DFT results

| crystal | space group | case | functional | result |
|---|---|---|---|---|
| Ti<sub>4</sub>Ru<sub>8</sub>SnGe<sub>3</sub> | No. 221 | - | hybrid DFT (HSE06) | theoretical direct band gap 0.767 eV |
| Cu<sub>2</sub>GaAlS<sub>2</sub>Se<sub>2</sub> | No. 5 | - | DFT-PBEsol | theoretical direct band gap 0.885 eV |
| C<sub>10</sub>H<sub>6</sub>Se<sub>2</sub> | No. 2 | constrained to the C<sub>10</sub>H<sub>6</sub>S<sub>2</sub> lattice | HSE06+D3 | theoretical direct band gap 3.164 eV; directional harmonic mean hole mass ⟨1/m<sub>h</sub>*⟩⁻¹ 2.050 m₀ |
| PbLaAgS<sub>2</sub>Se | No. 63 | - | OFR2 | theoretical direct band gap 1.824 eV |